Calculated properties

Ag2Mg3Cd2I12 (0 0 1) surface in P2/m
functional: r2SCAN
γ_surf: 0.02 J m-2